Calculated properties

Compound; Space group; Theory; Softest optical mode frequency at q = 0 (negative if unstable) [cm⁻¹]
monoclinic MgAuGaSe₃; Cm, no. 8; PBEsol; 11.64